Calculated properties

According to one-shot HSE06 on r2SCAN+rVV10 orbitals and geometries, a freestanding (100)-oriented nonpolar Pbcn HfO2 thin film with a thickness of 6 cation layers (indexed in a 4.9 × 5.7 × 5.2 Å basis, double-sided H2O adsorption, 1 per side per 30 Å² cell) (remark: the same calculation in r2SCAN+rVV10 missed its lab check) has a γ_surf (mean of both faces, relative to the crystal and free H2O at 0 K) of 0.91 J/m² and an E_ads per H2O on the clean slab (negative if exothermic) of -1.929 eV. According to LDA on r2SCAN+rVV10 geometries, a vacuum-separated Hf0.5Zr0.5O2 (110) slab containing 4 cation planes and constructed from the tetragonal structure (space group P42/nmc) (indexed on a 3.6 × 3.6 × 5.2 Å cell, Hf and Zr in alternate planes, in-plane lattice relaxed, with areas as cut, bare, held to its symmetry) (remark: not checked against measurements; keeps its phase only while its symmetry is held) has a γ_surf (mean of both faces) of 2.22 J/m², an energy above the bulk monoclinic (P21/c) polymorph of 993.9 meV per cation and a vacuum-level difference ΔE_vac between the two sides (absolute value) of 0.00 eV.